DFT results

formula, space group, case, theory, result
RbTaF3, Pm-3m, -0.75% biaxial strain in the (001) plane, AM05, electronic DOS in a window of about ±0.2 eV centered on the Fermi energy 1.095 states/eV per atom
ZrFe4Au, F-43m, -1.5% biaxial strain in the (001) plane, r²SCAN+rVV10, electronic DOS in a window of about ±0.2 eV centered on the Fermi energy 0.430 states/eV per atom; spin polarisation near the Fermi level -18.80 %; largest atomic spin magnetic moment 2.628 μB
LaPdIn3, I4mm, -, rVV10, electronic DOS in a window of about ±0.2 eV centered on the Fermi energy 0.495 states/eV per atom
RhPtGe, F-43m, -, DFT (PBEsol), electronic DOS in a window of about ±0.2 eV centered on the Fermi energy 0.355 states/eV per atom; average vF 8.204 10⁵ m/s; G_VRH 68.63 GPa; Young's modulus E in the Hill approximation 185.7 GPa; C11 344.8 GPa; C12 143.4 GPa
NbNiSi, Imma, -, DFT (r2SCAN), electronic DOS in a window of about ±0.2 eV centered on the Fermi energy 0.636 states/eV per atom; orientationally averaged unscreened plasma frequency 3.428 eV; direction-averaged ρλ 15.17 10⁻¹⁶ Ω m²
Mn, R-3m, -, rev-vdW-DF2, electronic DOS in a window of about ±0.2 eV centered on the Fermi energy 1.442 states/eV per atom; average vF 2.899 10⁵ m/s
SrCuGe3, I4mm, -, DFT (r2SCAN), electronic DOS in a window of about ±0.2 eV centered on the Fermi energy 0.208 states/eV per atom
HfZrSe3Te, P3m1, -, rev-vdW-DF2, electronic DOS in a window of about ±0.2 eV centered on the Fermi energy 0.174 states/eV per atom
Sc2GeTe, P63/mmc, -, revTPSS, electronic DOS in a window of about ±0.2 eV centered on the Fermi energy 0.219 states/eV per atom
LaRuRh2B, P4/mmm, -, OFR2, electronic DOS in a window of about ±0.2 eV centered on the Fermi energy 0.715 states/eV per atom
Mg3ZrPt4, Im-3m, -, MS-PBEl, electronic DOS in a window of about ±0.2 eV centered on the Fermi energy 0.535 states/eV per atom
V3C, Cmcm, -, optB86b-vdW, electronic DOS in a window of about ±0.2 eV centered on the Fermi energy 0.541 states/eV per atom
Pd4CuSi3, P4/mmm, -, WC, electronic DOS in a window of about ±0.2 eV centered on the Fermi energy 0.371 states/eV per atom
VTaNbIr, F-43m, on the lattice of TiTaNbIr, optB88-vdW, electronic DOS in a window of about ±0.2 eV centered on the Fermi energy 0.630 states/eV per atom
ZrTi3Sb2P2, P3m1, -, DFT (PBEsol), electronic DOS in a window of about ±0.2 eV centered on the Fermi energy 0.316 states/eV per atom; G_VRH 74.99 GPa; Young's modulus E in the Hill approximation 187.5 GPa; C11 191.6 GPa; C12 79.75 GPa; C13 95.61 GPa
NbRu3, Pm-3m, on the lattice of NbNi3, hybrid DFT (HSE06), electronic DOS in a window of about ±0.2 eV centered on the Fermi energy 0.715 states/eV per atom; average vF 7.215 10⁵ m/s